Calculated properties

unsupported 6-cation-layer (001) slab cleaved from ferroelectric o-Hf0.5Zr0.5O2 (Pca21), c polar axis, Hf and Zr ordered in alternate planes, 1×2 lateral cell, 2 pairs of OH⁻ (positive face) and H⁺ (negative face), 1 Be at Hf sites plus 1 O vacancy per 53 Å² cell, dopants in the surface cation layer of the negative face by LDA on r2SCAN+rVV10 geometries (remark: not checked against measurements; includes a lasting rearrangement of the host) → ΔE_sol per Be, B4 BeO → m-HfO2 0.205 eV per Be
transformation of Si(OH)3(OSc(OH)2(H2O)) into Si(OH)4 and Sc(OH)3(H2O) by reaction with H2O under aqueous conditions, non-ionized species at 1 mol·L⁻¹ in pure water, solvent not modeled explicitly by ωB97M-V/C-PCM//B3LYP-D4 (remark: checked against only a few measurements) → ΔG_rxn at 25 °C 23.1 kJ/mol
cubic magnesium oxide (MgO) (Fm-3m), Li–N defect pair (Li(Mg)–N(O)), ground-state structure at each charge state q by HSE06 hybrid DFT (remark: not checked against measurements) → V_rel (q = 0) 2.7 Å^3
monoclinic HfO2, Sn–O defect pair (Sn(Hf)–O(i)), charge -1, spin 1/2, about C1 symmetry, nucleus: O with 1 O at 2.04 Å and 3 Hf at 2.08 to 2.20 Å, 2.04 Å from the atom with the most spin by HSE06 hybrid DFT (remark: this charge is never the stable one) → ¹⁷O Fermi contact term -53.2 MHz, ¹⁷O anisotropic HFCC A_aniso (A∥ = A_iso + 2A_aniso) -63.8 MHz, quadrupolar coupling constant χ of oxygen-17 -3.99 MHz, electric field gradient asymmetry parameter 0.38, spin density integrated over the atom's Voronoi cell 0.376 electrons, l = 0 projected spin population in the atom's PAW sphere 0.009 electrons
bare, unpassivated (10-10) AlN, Si atom (bonded to H and 3 Cl, and to N of the surface) of intact adsorbed SiHCl3, surface concentration Γ = 1.08 nm⁻² by r2SCAN ΔSCF on r2SCAN+rVV10 geometries (remark: its lab check passed, but had no case like this; partly dissociated, with a bond stretched by over 18%; at best metastable, as a reacted form is lower) → Si 2p3/2 binding energy (referenced to the vacuum level of the adsorbate-free surface, calibrated to one measured line) 107.97 eV
vapor-phase silylation Rh(acac)(1,5-cod) + SiHCl3 → Rh(SiCl3)(1,5-cod) + Hacac, Hacac: acetylacetone (enol), acac: acetylacetonate, cod: 1,5-cyclooctadiene by PBE0-D3(BJ)//ωB97X-D3(BJ) (remark: not checked against measurements) → relative enthalpy ΔH of the singlet TS in step 1 of 2 at 298 K (separated reactants as zero) 18.4 kJ/mol
tetragonal NbAl3 intermetallic (I4/mmm), D0₂₂-type, [1-11] shear on (110), only the resolved shear stress nonzero by r2SCAN meta-GGA → ΔV/V_0 at shear strain γ = 21% 2.5 %, ΔV/V_0 at shear strain γ = 23.3% 3.0 %, ΔV/V_0 at shear strain γ = 24.5% 3.3 %, ΔV/V_0 at shear strain γ = 26.2% 3.6 %, ΔV/V_0 at shear strain γ = 28% 3.8 %
SiO2-covered 4H-SiC(11-20), C atom (bonded to 3 Si at 1.77 to 1.78 Å; 2.1 Å from the defect's centre; 2.0 Å into the 4H-SiC from the interface) at a Si vacancy (charge -3; spin moment 1 μB; 3.8 Å into the 4H-SiC from the interface) in a stack by r2SCAN ΔSCF on HSE06 geometries (remark: atoms' shifts narrowly missed their lab check; one small model of the interface; the mean of any spin-split line) → C 1s core-level shift (CLS) referenced to the average binding energy inside the 4H-SiC with the defect absent -3.02 eV
reaction Ni(iPr-dad)2* → Ni(CH3CH(CH3)NCHCHNC(CH3)CH3)(iPr-dad)* + H* on Ni/Si-terminated NiSi(111) precovered with 2.6 Si per nm², 1.54 nm² cell, iPr-dad: 1,4-diisopropyl-1,4-diazabutadiene by rev-vdW-DF2 (remark: DFT didn't follow the whole path) → C–H distance in the transition state, breaking bond 1.73 Å, imaginary frequency of the transition state (magnitude, rigid slab) 617 cm-1, transition-state net Bader charge of the adsorbate -0.06 e, ZPE difference between transition state and initial state -0.19 eV
an N vacancy near the interface of Al2O3 on GaN(0001), 6.2 Å into the GaN from interface 2, the N face, (000-1), of GaN against Al2O3 by r2SCAN meta-GGA (remark: one site in one model; one charge is only metastable; the same calculation in HSE06 missed its lab check) → trap energy E_T − E_V for the +3/+2 transition, with respect to the GaN valence band -0.15 eV, trap energy E_T − E_V for the +3/+1 transition, with respect to the GaN valence band -0.16 eV, trap energy E_T − E_V for the +2/+1 transition, with respect to the GaN valence band -0.17 eV, trap energy E_T − E_V for the 0/-1 transition, with respect to the GaN valence band 2.52 eV
Si–O scission in SiF3–OAl(OH)3⁻ by HF in aqueous solution (cluster model for Al-bearing silicate), explicit solvation by 3 further H2O, 1 mol dm⁻³ etchant, by an associative mechanism by r2SCAN-D4/SMD//B3LYP-D4 (remark: this method missed its lab check; the metal has fewer neighbors than in many solids, so may react far more easily than its film; the metal may hold too few waters; forms with a further bridge, which can be much lower, were left out) → largest free energy barrier at 25 °C measured from the reactants or any preceding minimum 31.5 kJ/mol, log10 of the reaction rate per bond in 1/s from the Eyring equation at 25 °C with 1 M etchant 7.3
polar o-Hf0.5Zr0.5O2 co-doped with cation-site Y (3.12%) and anion-site F (1.56%), stress-free, Zr16Hf15YO63F SQS supercell, one configuration by r2SCAN+rVV10 → Z*(Y), mean 3.98 e, Z*(Hf), mean 5.23 e, Z*(Zr), mean 5.31 e, Z*(O), mean -2.63 e, Z*(F), mean -1.56 e